Calculated properties

Crystal & Space group & Case & Functional & Remark & Result \\
\hline
monoclinic Co$_{3}$Ni$_{2}$Si$_{10}$ & C2/m & under uniaxial strain of +1% in the [001] direction & DFT (r2SCAN) & - & volume 12.7 Å³/atom \\
W2GeSi3 & Amm2 & -3% biaxial strain in the (100) plane & DFT (r2SCAN) & - & calculated band gap 0.00 eV \\
trigonal GeTiO$_{4}$ & P321 & - & DFT (PBEsol) & - & volume 19.4 Å³/atom \\
hexagonal ReSTe & P6$_{3}$mc & - & r²SCAN+D3(BJ)-ATM+SOC & without LO-TO splitting & highest zone-center phonon 373 cm-1 \\